Calculated properties

trigonal InAl5P4Sb2 (space group P3m1), Ge atom occupying a Sb lattice site (Ge_Sb) (next to 1 Al and 3 In), substituted fraction x = 1/6; r2SCAN; unit-cell edge length a: 4.029 Å; unit-cell edge length c: 20.20 Å; mean dopant–neighbour distance over the 4 closest atoms: 2.530 Å; volume change per atom: -1.470 %
(0 1 0)-oriented orthorhombic CsRbPdSe2 surface (space group Imm2), t_film = 11.4 Å; HSE06; electron affinity χ: 3.3 eV